Task: estimate the PBEsol result for a neutral Y vacancy (6-fold site) in Y4Ir4Ga in C2/m (27-atom cell).
Answer: density of states within about 0.4 eV of the Fermi level 0.606 states/eV per atom

Q: What does r²SCAN give for a neutral Nb monovacancy (V(Nb)) in tetragonal CrNbPt₆ in P4/mmm (supercell of 32 atoms)?
A: The density of states within about 0.4 eV of the Fermi level is 0.888 states/eV per atom, the spin polarisation near the Fermi level is 37.55 % and the largest spin moment on one atom is 3.479 μB.

Task: estimate the PBEsol result for Se replacing Mg (Se(Mg)) in MgO₃Si post-perovskite in Cmcm (dopant: Se, 25%).
Answer: calculated widest gap near the Fermi level 3.095 eV and calculated gap between filled and empty levels 3.095 eV
In experiments on undoped MgO3Si (enstatite, Pbca), the band gap is 8.8 eV (300 K, normal-incidence specular reflectance).

Q: What does PBEsol+DMFT give for a (101̄0) slab of hexagonal AsFeMn in P6̄2m (5.4 Å thick)?
A: The calculated band gap is 0.0 eV.

Task: estimate the HSE06 result for a (101̄0) slab of hexagonal Cu₂GaMg₃Y₃ in P6̄2m (12.9 Å thick).
Answer: density of states within about 0.2 eV of the Fermi level 0.536 states/eV per atom

Task: estimate the PET-OMat-S (machine-learned potential) result for trigonal As₂Cs₃KNaRb in P3m1.
Answer: volume 43 Å³ per atom

Task: estimate the r²SCAN result for a neutral native Ga interstitial (Gaᵢ) in triclinic Ga₂La₈Si in P1̄ (supercell of 33 atoms).
Answer: largest shift of a host atom 1.240 Å

Q: What does PBEsol give for a (100) slab of monoclinic Ga₂In₂S₅Se in C2 (13.9 Å thick) (remark: doubtful: the cells may differ in a second way, such as a distortion that only some of them made, so their differences needn't come from the stated change)?
A: The ionization potential is 6.0 eV.